First-principles data

| Crystal | Space group | Case | Theory | Remark | Mo 3d XPS chemical shift relative to the defect-free host [eV] | Initial-state component of the molybdenum 3d XPS chemical shift, referenced to the defect-free host [eV] | Final-state contribution to the Mo 3d core-level shift relative to the perfect crystal [eV] |
|---|---|---|---|---|---|---|---|
| molybdenite (MoS2) | P63/mmc | point defect Ti_Mo, 2H polytype, at the measured lattice, charge 0, atom: Mo with 6 S at 2.39 to 2.40 Å, 3.2 Å from the defect | r2SCAN ΔSCF | such values missed their lab check, which had only other elements | -0.31 | -0.23 | -0.08 |